Simulation summary

Q: What does PBE+D3(BJ) give for the (001) surface plane of lime (CaO) (14.3 Å thin film)?
A: The ionization energy is 3.64 eV.

Task: estimate the PBE result for a neutral manganese vacancy defect (VMn) in MnNiP in #189 (27-atom simulation cell).
Answer: N(E) within ~0.4 eV of E_F 0.611 states/eV per atom, near-E_F spin polarization -34.95 %, net spin magnetic moment per cell 18.87 Bohr magnetons and max. atomic spin moment m_s 2.492 Bohr magnetons

Measurements on C (diamond, Fd-3m) find an electron mass of 0.386 m_e (single crystal, conductivity, time-resolved cyclotron resonance).
Q: What does LDA give for bct C in I4/mmm?
A: The electron band mass is 0.39 m₀.

Task: estimate the revPBE result for the (110) surface of CoPt2Cu in Pmmm (6.5 Å film).
Answer: workfunction 4.91 eV